{"formula": "Ca2CdO3", "sg": "Immm", "xc": "vdW-DF-cx", "conduction-band effective mass [m_0]": 0.33}
{"formula": "Br4F4K3Rb", "sg": "Amm2", "xc": "r²SCAN", "conduction-band effective mass [m_0]": 1.22}